Calculated properties

1. CaAl3Ge (space group #107): r²SCAN width of the hyperbolic range of photon energy 0.00 eV, chroma C* 4, lightness L* 81, redness a* -4, yellowness b* 3, least plasma energy over polarisations 3.83 eV
2. ZnIn2Te4 (space group #121): r²SCAN least direct gap in r2SCAN, from whose bands the model starts 1.09 eV [expt.: ZnIn2Te4 (phase not stated): smallest direct gap = 1.87 eV (300 K, unpolarized, reflection)]
3. AgMg2InS4 (space group #8): r²SCAN density 3.51 g/cm³, energy above competing phases 39 meV/atom
4. Rb2PtH3At3 (space group #157): r²SCAN+rVV10 formation energy -0.66 eV per atom
5. La2YbS4 (space group #122), temperature: 300: Boltzmann equation in r²SCAN mean lattice thermal conductivity in r2SCAN at 300 K 1.3 W/(m K)
6. La(HF2)3 (space group #200): HSE06 theoretical band gap 9.43 eV
7. spinel CdSc2Se4: r²SCAN+rVV10 net magnetic moment 0.00 μB per atom
8. Li2NiN (space group #191): r²SCAN+rVV10, for the best-conducting or the mean polarisation energy of the lowest plasmon for the best-conducting or the mean polarisation 4.09 eV